{"formula": "LuTl3", "sg": "Pm-3m, cubic", "case": "lattice parameters set to LaTl3 values", "xc": "WC", "mean carrier speed at the Fermi energy [10⁵ m/s]": 6.635}
{"formula": "Mg3SSe2", "sg": "Imm2, orthorhombic", "xc": "PBEsol", "remark": "doubtful", "hole effective mass mh* harmonically averaged over directions [m_e]": 1.028}
{"formula": "hcp Pd", "sg": "P63/mmc, hexagonal", "case": "(10-10) in-plane biaxial strain of +2%, no out-of-plane cell relaxation", "xc": "EAM (force field)", "strain energy [meV per atom]": 14.84, "mean in-plane stress (negative in compression) [GPa]": 7.586}
{"formula": "RbSn2P3O12", "sg": "R-3, rhombohedral", "xc": "HSE06@PBE", "theoretical smallest direct gap [eV]": 5.714}
{"formula": "NbAg", "sg": "P4/nmm, tetragonal", "xc": "PBE", "near-Fermi-level density of states (DOS, window half-width ≈ 0.2 eV) [states/eV per atom]": 0.799, "mean carrier speed at the Fermi energy [10⁵ m/s]": 4.007}
{"formula": "Ag2MnSiO4", "sg": "P-3m1", "case": "+3% biaxial strain in the (0001) plane", "xc": "PBE+D3(BJ)", "lattice parameter a [angstrom]": 2.845, "c lattice constant [angstrom]": 15.28, "density [g/cc]": 5.623, "average distance from each atom to its closest neighbor [angstrom]": 2.063, "minimum first-shell distance around Si [angstrom]": 1.859, "maximum distance from Si to its first-shell neighbors [angstrom]": 1.859}
{"formula": "HfGeO4", "sg": "P21/c, monoclinic", "xc": "PBE", "lowest ω_opt(Γ) (< 0 if imaginary) [cm-1]": 65.08, "average high-frequency dielectric constant": 4.758, "mean long-wavelength refractive index": 2.181}
{"formula": "TiO2", "sg": "Fm-3m, cubic", "case": "lattice parameters set to HfO2 values", "xc": "rSCAN", "theoretical band-gap energy [eV]": 1.30, "experiment": "unstrained TiO2 (phase not stated): band gap = 3.0 eV (298 K)"}
{"formula": "Y2CdS4 thiospinel", "case": "ε_biax = +1% in the (001) plane", "xc": "PET-OMAD-S (machine-learned potential)", "strain energy [meV per atom]": 1.056, "mean in-plane stress (negative in compression) [GPa]": 0.665}
{"formula": "ordered SnS0.5Se1.5", "sg": "P-3m1, trigonal", "xc": "MACE-MPA-0+D3(BJ) (machine-learned potential)", "cell volume per atom [Å^3/atom]": 24.9}
{"formula": "AlB4P5", "sg": "Cm, monoclinic", "xc": "PBE", "cell volume per atom [Å^3/atom]": 13.3}
{"formula": "HfZrNi6", "sg": "P-6m2", "xc": "PET-OMat-S (machine-learned potential)", "lowest ω_opt(Γ) (< 0 if imaginary) [cm-1]": 106.7}
{"formula": "Cd4HgS5", "sg": "Imm2", "case": "+3% biaxial strain in the (001) plane", "xc": "Stillinger-Weber (force field)", "cell volume per atom [Å^3/atom]": 25.8}
{"formula": "NbMoS4", "sg": "P-6m2, hexagonal", "case": "under uniaxial strain of -0.5% in the [11-20] direction", "xc": "GFN1-xTB (tight binding)", "cell volume per atom [Å^3/atom]": 17.0}
{"formula": "MgAl2SiO6", "sg": "P-3m1", "case": "+1.5% biaxial strain in the (0001) plane", "xc": "r²SCAN", "hole effective mass mh* harmonically averaged over directions [m_e]": 1.340}
{"formula": "ZrGe2SiS8", "sg": "C2/m", "xc": "SevenNet-0 (machine-learned potential)", "remark": "doubtful: it relaxed to a cell whose proportions differ from the given one's by over 8%", "heat of formation [eV/atom]": -0.44}
{"formula": "rock-salt SrTe", "sg": "Fm-3m", "case": "+1.6% biaxial strain in the (001) plane", "xc": "LDA", "cell volume per atom [Å^3/atom]": 36.0}
{"formula": "WGeSi", "sg": "Cm, monoclinic", "xc": "MS2", "near-Fermi-level density of states (DOS, window half-width ≈ 0.4 eV) [states/eV per atom]": 0.187}
{"formula": "Pb2SSe", "sg": "P4/mmm", "case": "-2.4% biaxial strain in the (001) plane", "xc": "PET-MAD-S 1.6 (machine-learned potential)", "cell volume per atom [Å^3/atom]": 27.0}
{"formula": "Co2VO5", "sg": "Cmc21, orthorhombic", "xc": "PBE+U", "heat of formation [eV/atom]": -1.68}
{"formula": "GeS", "case": "isolated sheet", "xc": "LAK", "remark": "doubtful: it relaxed to a cell whose proportions differ from the given one's by over 8%", "lowest ω_opt(Γ) (< 0 if imaginary) [cm-1]": 97.21}
{"formula": "In7P5As2", "sg": "C2, monoclinic", "case": "C2 configuration, 48% heteroatomic pairs", "xc": "GFN1-xTB (tight binding)", "remark": "without LO-TO splitting", "top zone-centre optical mode [cm-1]": 348}
{"formula": "HfTi2VO8", "sg": "Cmmm, orthorhombic", "case": "ε_biax = +1.6% in the (010) plane", "xc": "PBEsol", "maximum atom-resolved spin moment [μB]": 0.705}
{"formula": "Li2Ni3Ga", "sg": "R-3m", "xc": "PBEsol", "bulk modulus B0 [GPa]": 107}